With HISS+SOC, we obtain for the (11-20) surface plane of rhombohedral Ga3B2NP4 [R3m] (film thickness 6.9 Å) an ionization potential of 5.98 eV.
With rev-vdW-DF2, we obtain for monoclinic W2V2S5Te3 [Pm] a density of states within about 0.4 eV of the Fermi level of 0.579 states/eV per atom.
With HSE06, we obtain for the (010) surface plane of monoclinic Pb3SnS4 [P2_1/m] (film thickness 6.2 Å) a calculated smallest direct gap of 1.328 eV.
With r²SCAN+D3(BJ), we obtain for Hf4S2Se5Te [Pm] a calculated gap between filled and empty levels of 0.161 eV.
Calculations on Mn substituting for Si (next to 3 Ge and 1 Sn) in Sn5Ge4Si3 [P3m1] (1 in 9) with PBEsol (remark: doubtful: the moment doesn't fit the electron count, so bands are partly filled on this k-mesh) yield a net spin moment of the cell of 3.558 μB and a largest spin moment on one atom of 3.533 μB.
With r²SCAN, we obtain for the (101) surface of Sc5AuCu4 [P4/mmm] (12.7 Å film) a work function of 3.60 eV.
With r²SCAN+D4, we obtain for the (11-20) surface plane of trigonal Mg7In2 [P-31m] (film thickness 11.0 Å) a work function of 3.63 eV.
Calculations on the (001) surface plane of orthorhombic Ag2SeO4 (silver selenate) [Fddd] (film thickness 9.4 Å) with HISS yield a calculated band gap of 3.54 eV.